First-principles data

compound & space group & case & theory & remark & result \\
\hline
LuNbO8Si2 & I-4m2 & (001)-plane biaxial strain: -3% & PBEsol & doubtful & energy relative to the unstrained cell 26.75 meV/atom \\
calcium titanium silicate & C2/c & (100) biaxial strain, ε_∥ = +4.5%, ε_⊥ = 0 & LDA & - & calculated band gap 2.75 eV \\
CdMnO2 & R-3m & - & PBE & doubtful & density of states within about 0.2 eV of the Fermi level 0.167 states/eV per atom; spin polarisation near the Fermi level 84.50 % \\
CoMnSn4 & I422 & - & PBEsol & not the ground state & volume 18.6 Å³/atom \\